Calculated properties

ScFe4Si2(110) surface (Pnnm) / r2SCAN / surface energy 2.12 J/m²